First-principles data

According to PBEsol+D3, Sn2Ge2AsO7 in Cm (middle pair) has a theoretical gap between filled and empty levels of 0.000 eV.

According to r2SCAN+rVV10, a 2D slab of ordered Hf₀.₅Zr₀.₅STe has a theoretical gap between filled and empty levels of 0.155 eV.

At the CAM-B3LYP level, Er substituting for Bi in Bi2Si3O9 in P63/m (1 in 4) shows a theoretical gap between filled and empty levels of 8.081 eV, a net spin moment of the cell of 3 μB and a largest spin moment on one atom of 2.958 μB.

At the HSE level, a Ti_In center in ordered In₀.₂₅Ga₀.₂₅Al₀.₅P in Amm2 (1/4 substitution) shows a theoretical gap between filled and empty levels of 1.533 eV, a net spin moment of the cell of 1 μB and a largest spin moment on one atom of 0.852 μB.

According to AM05, a Si_Ga center in Ga₂InAs₂Sb in I-4m2 (1/10 substitution) has a theoretical gap between filled and empty levels of 0.000 eV.

According to HSE, a Nᵢ⁰ center in tantalum phosphide (TaP) in I4₁md (36 atoms per supercell) has a theoretical gap between filled and empty levels of 0.000 eV.

According to SCAN+rVV10, Lu substituting for Mo in 2H-MoTe2 in P63/mmc (1 in 8) has a theoretical gap between filled and empty levels of 0.000 eV.

According to HSE, a V_Si⁰ center (site 6 of 6) in ordered Si₀.₅Sn₀.₅ in Pmm2 (24 atoms per supercell) has a theoretical gap between filled and empty levels of 0.000 eV.

At the HSE level, Re substituting for Al (4-fold site) in rhombohedral Al4C3 in R-3m (1 in 28) shows a theoretical gap between filled and empty levels of 1.169 eV.

According to GGA-PBEsol, a Ge_Te⁰ center in CdCu₂GeS₂Te₂ in Fmm2 (32 atoms per supercell) has a theoretical gap between filled and empty levels of 0.000 eV.

At the HSE level, Pb substituting for In (next to 1 P and 3 Sb) in In3Ga3PSb5 in Cm (1 in 9) shows a theoretical gap between filled and empty levels of 0.000 eV.

According to rVV10, an As_Si center (site 1 of 2) in PdSi₃P₄ in I-42m (1/12 substitution) has a theoretical gap between filled and empty levels of 0.000 eV.